Calculated properties

| crystal | symmetry | case | functional | remark | heat of solution at saturation [eV] | change of volume [Å³ per solute atom] |
|---|---|---|---|---|---|---|
| V3Se4 | C2/m | dilute P solute | r²SCAN | it replaces Se | 0.73 | -6.1 |
| strontium rhodium oxide Sr2RhO4 | I41/acd, No. 142 | isolated Pd impurity | r²SCAN | it replaces Rh | 0.45 | 1.0 |
| Mn2CoAl | F-43m | dilute Sn solute | r²SCAN | it replaces Al | 0.82 | 10.1 |
| AlV2C MAX phase | - | isolated Ru impurity | r²SCAN | it replaces Al | 1.11 | -0.4 |